Calculated properties

Calculations on ordered ZrSe0.5Te0.25S1.25 (space group Cm) with GW (G₀W₀@r2SCAN) yield a calculated band gap of 1.12 eV.